Task: estimate the DFT (r2SCAN) result for NdRu2P2 (neodymium ruthenium phosphide) (space group I4/mmm, No. 139).
Answer: ⟨V_Bader⟩(Nd) 18.9 Å³, ⟨V_Bader⟩(Ru) 16.1 Å³ and ⟨V_Bader⟩(P) 16.7 Å³

Q: What does DFT (r2SCAN) give for NdRh2P2 (neodymium rhodium phosphide) (space group P4/nmm, No. 129)?
A: The intensity reflection coefficient at 450 nm is 42 %, the intensity reflection coefficient at 550 nm is 46 %, the intensity reflection coefficient at 633 nm is 49 % and the intensity reflection coefficient at 650 nm is 49 %.

Q: What does DFT (r2SCAN) give for Er (space group P63/mmc, No. 194)?
A: The per-atom electron population of the occupied Er(5d) states is 2.0 and the band center ε_5d − EF of occupied Er states is -1.08 eV.

Q: What does DFT (r2SCAN) give for VMnAlC (vanadium manganese aluminum carbide) (space group P-3m1, No. 164)?
A: The per-atom electron population of the occupied C(2p) states is 3.3 and the band center ε_2p − EF of occupied C states is -4.98 eV.

Task: estimate the r²SCAN+rVV10 result for AsP (space group C2/m, No. 12).
Answer: elastic stiffness constant C44 68.9 GPa, elastic stiffness constant C55 63.1 GPa, elastic stiffness constant C66 35.0 GPa, elastic stiffness constant C15 -36.5 GPa, elastic stiffness constant C25 21.1 GPa and elastic stiffness constant C35 -24.2 GPa

Q: What does DFT (r2SCAN) give for V2Pd3 (space group I4/mmm)?
A: The real part ε1 of the complex permittivity for 633 nm light is -4.6 and the optical dielectric constant (imaginary part, 633 nm) is 24.

Task: estimate the DFT (r2SCAN) result for TaP2O7 (space group P21, No. 4).
Answer: per-atom electron population of the occupied Ta(5d) states 2.5, VBM-referenced center of mass of the occupied Ta 5d partial DOS -5.69 eV, per-atom electron population of the occupied P(3p) states 0.9, VBM-referenced center of mass of the occupied P 3p partial DOS -9.27 eV, per-atom electron population of the occupied O(2p) states 4.7 and VBM-referenced center of mass of the occupied O 2p partial DOS -6.96 eV

Q: What does hybrid DFT (HSE06) give for CaEuCu2Sb2 (calcium europium copper antimonide) (space group P-3m1, No. 164)?
A: The computed Eg is 0.00 eV.